First-principles data

Ta2Ru3 (Fmmm)
functional: GGA-PBEsol
calculated band gap: 0.00 eV

orthorhombic KAuSeS (Pmc21)
functional: r²SCAN
mean electron effective mass: 0.67 electron masses

trigonal Eu3Mg2Cu2P4 (P-3m1)
functional: r²SCAN
formation energy: -1.08 eV per atom

tetragonal LuZnGa3 (I4mm)
functional: HSE
formation energy: -0.33 eV per atom

monoclinic RbCdClBr2 (P21/m)
functional: DFT-LDA
remark: doubtful: it includes the strain energy of another functional's geometry
formation energy: -1.50 eV per atom

orthorhombic SnSi3 (Pmm2)
functional: r²SCAN
highest zone-centre vibration of the computed cell: 489.2 cm⁻¹

rhombohedral BaTaN2 (R-3m)
functional: HSE
elastic Debye temperature: 472.5 K

monoclinic MgHfAsP (P2/m)
functional: optB88-vdW
density of states within about 0.4 eV of the Fermi level: 0.180 states/eV per atom

monoclinic BaSr3Mg2Sb4 (Cm)
functional: GGA-PBEsol
formation energy: -0.93 eV per atom

tetragonal calcium molybdate (P4/nbm)
functional: HSE06+BSE
binding energy of the lowest direct exciton: 1.527 eV
energy of the lowest bright exciton: 3.498 eV
refractive index at 589 nm with excitons: 2.088
measured: CaMoO4 (I41/a): refractive index 1.97

Pt2SSe (P-4m2)
functional: r²SCAN
calculated smallest direct gap: 0.444 eV

In2AlGaTe4 (I-42m)
functional: PET-MAD-S 1.6 (machine-learned potential)
lowest optical phonon at the zone centre (negative if imaginary): -35.27 cm⁻¹